{"compound": "Co3Nb", "space_group": "Pm-3m, #221", "system": "fixed NbRu3 cell", "method": "SCAN", "magnetic moment per atom [μB per atom]": 0.54, "experiment": "unstrained Co3Nb (C15, Fd-3m): saturation moment per atom = 0.128 μB"}
{"compound": "Ba2CdHgO4", "space_group": "P4/mmm, #123", "system": "fixed Ba2HgZnO4 cell", "method": "PBEsol", "N(E) within ~0.2 eV of E_F [states/eV per atom]": 0.212}
{"compound": "O8SiSnZn4", "space_group": "F-43m, #216", "system": "shear strain of +2.4% between the [110] and [001] directions", "method": "r2SCAN", "remark": "doubtful", "hole effective mass m_h* harmonically averaged over directions [m_e]": 2.369}
{"compound": "Al3As2Sb", "space_group": "P3m1, #156", "method": "PBE", "volume per atom [Å³ per atom]": 25.7}